First-principles data

Q: What does PBEsol give for neutral antisite Pd on the Te sublattice in MgPd5Te (magnesium palladium telluride) (P4/mmm) (supercell size: 28 atoms)?
A: The density of states within about 0.4 eV of the Fermi level is 0.645 states/eV per atom.

Q: What does r2SCAN give for a Ti atom occupying a Sc lattice site (11-fold site) in Sc4Pt2Zn intermetallic (R-3m) (1 out of 16)?
A: The substitution energy is 0.97 eV.

Task: estimate the SevenNet-0 (machine-learned potential) result for a Cl atom occupying a B lattice site in BaIr2B2 (barium iridium boride) (I4/mmm) (1 out of 10).
Answer: substitution energy -0.66 eV

Q: What does HSE06 give for the (100) CdZn2STe2 surface (Imm2) (12.6 Å slab)?
A: The calculated band gap is 2.22 eV.

Task: estimate the MACE-MPA-0 (machine-learned potential) result for a neutral missing Mg atom in MgCu6Si2 (magnesium copper silicide) (P4/mmm) (relative to the pure elements, supercell of 36 atoms).
Answer: defect formation energy 1.58 eV

Task: estimate the mBEEF result for Nb2WGe6 (niobium tungsten germanide) (C222).
Answer: density of states within about 0.4 eV of the Fermi level 0.349 states/eV per atom

Q: What does r2SCAN give for a neutral F interstitial in ZnSnO3 (R32) (40-atom cell)?
A: The net spin moment of the cell is 1 μB and the largest spin moment on one atom is 0.082 μB.

Task: estimate the r2SCAN result for Te substituting for As in In4PAsSb2 (P3m1) (1 in 4).
Answer: substitution energy 0.34 eV

Q: What does r2SCAN give for the (110) facet of MgMnAu2 intermetallic (P4/mmm) (4.5 Å slab)?
A: The work function is 4.05 eV.

Q: What does BEEF-vdW give for Bi3SbTe2 (C2/c) (remark: doubtful: it includes the strain energy of another functional's geometry)?
A: The energy of formation is 0.00 eV/atom.

Q: What does HSE06@PBE give for InAl5Sb5As (Pm)?
A: The calculated band gap is 1.33 eV.

Q: What does AM05 give for a neutral missing Zn atom (next to 3 S and 1 Se) in Cd2Zn3S2Se3 (Cm) (relative to the pure elements, supercell of 30 atoms) (remark: doubtful: it includes the strain energy of another functional's geometry)?
A: The defect formation energy is 3.53 eV.

Task: estimate the PBEsol result for the (100) facet of BaCuSn3 intermetallic (I4mm) (4.9 Å slab) (remark: doubtful).
Answer: density of states within about 0.2 eV of the Fermi level 0.741 states/eV per atom

Task: estimate the PBEsol result for the (10-10) surface of Zr2TiAl3 (P63/mmc) (4.7 Å film).
Answer: work function 3.92 eV

Q: What does PBEsol give for the (110) facet of HfAlC2 (hafnium aluminum carbide) (P4/mmm) (9.0 Å slab) (remark: doubtful)?
A: The density of states within about 0.2 eV of the Fermi level is 0.568 states/eV per atom.

Task: estimate the PBEsol result for the (010) facet of BiNbO4 (bismuth niobium oxide) (C2/c) (11.2 Å slab).
Answer: surface energy 0.92 J/m2

Q: What does r2SCAN+SOC give for a neutral missing As atom (next to 6 Rh and 3 Ti) in TiRhAs (titanium rhodium arsenide) (P31m) (relative to the pure elements, supercell of 27 atoms)?
A: The defect formation energy is 1.83 eV.

Q: What does HSE06 give for the (010) facet of Pd6NiAl2 intermetallic (Fmmm) (10.3 Å slab)?
A: The density of states within about 0.2 eV of the Fermi level is 0.420 states/eV per atom.

Task: estimate the rev-vdW-DF2 result for a vanadium atom occupying a W lattice site (next to 4 Ti and 10 W) in Ti2W7 intermetallic (P-3m1) (1 out of 28).
Answer: density of states within about 0.4 eV of the Fermi level 0.752 states/eV per atom

Task: estimate the HSE06 result for a neutral missing vanadium atom in RbVBr3 (rubidium vanadium bromide) (P63/mmc) (supercell size: 30 atoms).
Answer: calculated widest gap near the Fermi level 1.652 eV, net spin moment of the cell 13 μB and largest spin moment on one atom 2.482 μB

Q: What does HSE12s give for a neutral Al vacancy (next to 8 Al and 4 Ga) in Ga5Al7 (C2/m) (36-atom cell)?
A: The density of states within about 0.4 eV of the Fermi level is 0.334 states/eV per atom.

Task: estimate the PBEsol result for a P atom occupying a N lattice site (next to 1 As) in Mg2AsN3 (Cmc21) (1 out of 24) (remark: doubtful: the cell isn't fully relaxed).
Answer: calculated widest gap near the Fermi level 2.136 eV and calculated gap between filled and empty levels 2.136 eV

Task: estimate the TPSS result for a neutral Mg self-interstitial in MgCu2SiS2Se2 (C2) (relative to the pure elements, supercell of 32 atoms) (remark: doubtful: it includes the strain energy of another functional's geometry).
Answer: defect formation energy 0.85 eV

Q: What does PBEsol give for BeCu2Cl4 (beryllium copper chloride) (I-42m)?
A: The mean electron mass is 0.35 m_e.

Task: estimate the OFR2 result for the (110) facet of ScZrZn2 intermetallic (Fm-3m) (4.7 Å slab).
Answer: work function 3.42 eV

Task: estimate the rVV10 result for a free-standing 2D crystal of InAlS3 (indium aluminum sulfide) (C2/m) (2L).
Answer: cleavage energy 0.34 J/m2

Q: What does WC give for neutral antisite Ta on the Mo sublattice in Ta2MoSi2C5 (P3m1) (supercell size: 40 atoms)?
A: The density of states within about 0.4 eV of the Fermi level is 0.411 states/eV per atom.

Task: estimate the r2SCAN result for the (100) facet of Ta6Nb5 intermetallic (C2/m) (17.6 Å slab).
Answer: density of states within about 0.2 eV of the Fermi level 1.221 states/eV per atom

Q: What does PBEsol give for a neutral Ta vacancy in TaIr (P4/mmm) (32-atom cell)?
A: The density of states within about 0.4 eV of the Fermi level is 0.731 states/eV per atom.

Task: estimate the PET-MAD-S 1.6 (machine-learned potential) result for half-Heusler HfRhAs (F-43m).
Answer: bulk modulus 149 GPa

Q: What does r2SCAN+D3(BJ)+SOC give for Zr3NbGa2C2 (zirconium niobium gallium carbide) (P3m1)?
A: The density of states within about 0.2 eV of the Fermi level is 0.341 states/eV per atom.

Task: estimate the HSE06 result for the (001) facet of TaNi intermetallic (P4/nmm) (11.5 Å slab).
Answer: density of states within about 0.2 eV of the Fermi level 0.471 states/eV per atom